First-principles data

| Compound | Symmetry | Case | Functional | Remark | E_form [eV] |
|---|---|---|---|---|---|
| MgFePO5 | #1 | neutral H interstitial (H_i), 32-atom supercell, referenced to the pure elements | optB88-vdW | doubtful: it includes the strain energy of another functional's geometry | -0.4 |
| Fe4PtPd3 | Pmma | neutral Pt-on-Pd antisite (site 3 of 3), 32-atom cell, from the pure elements | PBEsol | - | -0.3 |